First-principles data

r2SCAN+rVV10 gives MnNi₂O₆ [No. 162] (remark: the magnetic order is undecided) a site magnetic moment (max.) of 2.49 μB, a spontaneous magnetization of 0.39 T and an energy of the lowest non-ferromagnetic order relative to the ferromagnetic state of 0.0 meV per magnetic atom. DFT-r2SCAN predicts that WUCr₂O₈ [No. 3] (remark: the magnetic order is undecided) has a site magnetic moment (max.) of 2.43 μB, a spontaneous magnetization of 0.69 T and an energy of the lowest non-ferromagnetic order relative to the ferromagnetic state of 1 meV per magnetic atom. r2SCAN+U predicts that NbMnSbO₆ [No. 149] has a site magnetic moment (max.) of 4.36 μB, a spontaneous magnetization of 0.00 T and an energy of the lowest non-ferromagnetic order relative to the ferromagnetic state of -2 meV per magnetic atom. r2SCAN+U gives Li11Co6O18 [P1] (remark: the magnetic order is undecided) a site magnetic moment (max.) of 1.32 μB, a spontaneous magnetization of 0.12 T and an energy of the lowest non-ferromagnetic order relative to the ferromagnetic state of -6 meV per magnetic atom.